Task: estimate the LAK on r2SCAN geometries result for an O atom (bonded to 2 In and 2 Zn at 1.87 to 2.22 Å) in amorphous InGaZnO4 quenched at 270 K/ps (quenched structure 3, no defects) (remark: such values missed their lab check; a learned potential made the glass).
Answer: nuclear quadrupole coupling constant C_Q of ¹⁷O -1.67 MHz

Q: What does transition-state theory on r2SCAN+rVV10 give for bis(ethylcyclopentadienyl)ruthenium adsorbed on a full inhibitor layer of butylamine (bound by BuNH2 → C4H10N* + ½ H2; 2.5 per nm²), less one molecule per cell, on clean Ru(0001) surface (lateral cell area: 1.57 nm²) (remark: not checked against measurements; with estimated vibrations)?
A: The activation energy for molecular desorption from the Arrhenius equation at 250 °C is 1.82 eV, the log₁₀ of the Arrhenius prefactor for desorption of the intact molecule, in s⁻¹, at 250 °C is 18.5, the log10 k_des (k_des in s⁻¹) for desorption of the intact molecule at 150 °C is -3.2, the log10 k_des (k_des in s⁻¹) for desorption of the intact molecule at 250 °C is 0.9 and the log10 k_des (k_des in s⁻¹) for desorption of the intact molecule at 350 °C is 3.7.

Task: estimate the r2SCAN meta-GGA result for interstitial B in rutile SnO2 (space group P42/mnm).
Answer: Bader charge of the B atom in charge state +3 2.41 e

Q: What does DFT-LDA give for polar orthorhombic (Pca21) Hf0.5Zr0.5O2 with Sc on 12.5% of the cation sites and compensating vacancies on 3.12% of the O sites (stress-free, one quasi-random Hf14Zr14Sc4O62 cell, uniform polarization reversal with the polar and spacer layers swapping roles) (remark: the same calculation in r2SCAN+rVV10 missed its lab check; real films switch at far lower fields)?
A: The forward-switching intrinsic E_c, from the steepest gradient of the energy–polarization path is 10.4 MV/cm and the theoretical intrinsic coercivity from the steepest slope of the polarization-reversal path, backward is 4.5 MV/cm.

Q: What does r2SCAN+rVV10 give for an unsupported 2-cation-layer HfO2 (001) slab cleaved from the tetragonal P42/nmc phase (Miller indices referred to a 3.6 × 3.6 × 5.2 Å cell, clean surface, symmetry-constrained) (remark: not checked against measurements; keeps its phase only while its symmetry is held; the k-mesh can miss a band edge)?
A: The two-surface average ionization energy (IE) is 7.70 eV, the electron affinity averaged over both surfaces is 3.20 eV and the computed band gap (counting any surface states) is 4.50 eV.

Task: estimate the PBEsol ΔSCF on r2SCAN+rVV10 geometries result for a surface Si atom (bonded to 4 O; 2.4 Å below the surface's top heavy atom; one of 4 alike) of (101) face of alpha-cristobalite (SiO2) bearing 4.9 NH2 groups per square nanometer (remark: its lab check passed, but had no case like this; one of several forms of this termination; the surface is metastable, as it has a lower form).
Answer: Si 2p3/2 core-electron binding energy (CEBE) relative to vacuum after calibration to a single measured line 106.89 eV and ΔE_B(Si 2p3/2) relative to the substrate line 0.09 eV

Q: What does DFT-LDA give for Hf0.5Zr0.5O2:(La,Ta) in the polar Pca2₁ phase, on 6.25% and 6.25% of cation sites respectively (no applied stress, random alloy modelled by one Hf14Zr14La2Ta2O64 SQS, single-domain, axis convention: 1 the longest axis, 3 parallel to P on the fluorite-referenced branch) (remark: not checked against measurements)?
A: The piezoelectric tensor component d33 is -3.8 pm/V, the piezoelectric tensor component d31 is -1.5 pm/V, the piezoelectric tensor component d32 is -1.7 pm/V, the piezoelectric tensor component d15 is -1.9 pm/V, the piezoelectric tensor component d24 is 9.2 pm/V and the film piezoelectric modulus d33,f under substrate clamping, along c is -5.01 pm/V.

Task: estimate the ωB97M-V//ωB97X-D3(BJ) result for the gas-phase dissociative electron attachment e⁻ + Ti(NMe2)(OH)3 → Ti(NMe2)(OH)2 + OH⁻ (remark: not checked against measurements).
Answer: reaction threshold energy from thermochemistry at 0 K 2.73 eV

Q: What does DD-PBE0 on HSE06 geometries give for C on Al's site next to N on O's site in α-Al2O3 (space group R-3c) (charge +1, spin 1/2, about C1 symmetry) (remark: this charge is never the stable one)?
A: The summed spin population Σρ(Al) is 0.00 electrons, the summed spin population Σρ(C) is 0.01 electrons, the summed spin population Σρ(N) is 0.66 electrons and the summed spin population Σρ(O) is 0.33 electrons.

Task: estimate the HSE06 on r2SCAN geometries result for 3C-SiC (F-43m) with B on 3.12% of the C sites (1.5×10²¹ cm⁻³) (periodic array of neutral dopants, at the undoped r2SCAN lattice, no spin-orbit coupling) (remark: not checked against measurements; its carriers are neither clearly free nor bound; the valence band edge is ill-defined).
Answer: computed centre of gravity of the minority-spin impurity band in the band gap above the top of the valence band 0.33 eV, computed low-energy edge of the spin-minority impurity band (IB) in the forbidden gap, measured from the VB top 0.03 eV, computed top of the spin-down (minority) in-gap impurity band, referenced to the valence band top 0.47 eV, electron filling of the in-gap impurity band (minority spin) 50 %, weight of the minority-spin in-gap impurity states on the B site 18 % and weight on the first coordination shell of B of the minority-spin impurity band (IB) within the bandgap 18 %

Task: estimate the HSE06 hybrid DFT result for the In_Si–Co_i complex in diamond cubic elemental silicon (space group No. 227) (most stable configuration of each charge state).
Answer: V_rel (q = 0) 14.7 Å³, dE_f/dε for biaxial strain in the (001) plane, tension positive, q = 0 -113 meV/%, minimum ∂E_form/∂ε over orientations, uniaxial tension along [110] with lateral relaxation, charge state 0 -66 meV/% and rate of change of the formation energy with uniaxial-stress tensile strain along [110], q = 0, highest value over orientations -40 meV/%

Q: What does HSE06 ΔSCF on r2SCAN+rVV10 geometries give for a surface Ti atom (bonded to F and 4 O; 1.4 Å below the surface's top heavy atom; one of 6 alike) of fluorinated anatase TiO2(001), with 4.7 terminal F per nm² (remark: its lab check passed, but had no case like this; the real surface's full reconstruction is left out; its calibration, in a metal, may not carry over; less sure for a transition metal in a compound)?
A: The Ti 2p3/2 core-electron binding energy (CEBE) relative to vacuum after calibration to a single measured line is 464.63 eV.